Ti5SnN6 (#12), Pb substitutional on Ti (site 1 of 3), on 1 of 10 sublattice sites by GGA-PBE -> density of states within about 0.4 eV of the Fermi energy 0.392 states/eV per atom
Ge3Si3N8 (C2), Bi substituting for Si (site 2 of 2), 1 in 6 by r²SCAN -> unit cell dimension a 9.630 angstrom, b-axis length 6.704 angstrom, c lattice constant 6.818 angstrom, average distance from the dopant site to its 4 nearest neighbors 2.170 angstrom, per-atom volume change ΔV/V0 6.260 %
Li2FeNiO4 (#119) by PET-OMat-S (machine-learned potential) -> atomic volume 8.9 Å³ per atom
1T-hafnium disulfide, freestanding sheet, 4 layers thick by r²SCAN+D3(BJ) -> E_vac − E_VBM 6.67 eV
Y2VPO8 (I-4m2) by GGA-PBEsol -> polycrystalline shear modulus in the Voigt-Reuss-Hill approximation 56.11 GPa, Hill-averaged Young's modulus 148.6 GPa, max. Γ phonon freq. (computed cell) 1005 1/cm, ΔE_mix vs. I41/amd YVO4 and I41/amd YPO4 5.854 meV/atom, isotropic Poisson ratio (VRH) 0.324, longitudinal sound speed in the polycrystalline material 7.100 km/s
HfTi2Nb2N5 (#12) by GGA-PBEsol -> unit cell dimension a 10.16 angstrom, b-axis length 3.062 angstrom, c lattice constant 7.547 angstrom
YCd4SbS3O (#47) by MACE-MPA-0 (machine-learned potential) -> formation enthalpy -0.77 eV/atom
Ga3PAsSb (#8) by GGA-PBE -> unit cell dimension a 13.64 angstrom, b-axis length 4.115 angstrom, c lattice constant 5.815 angstrom, crystallographic density Dx 4.914 g/cm^3, mean NN distance 2.456 angstrom, angle between the a and c axes of the conventional cell 115.2 °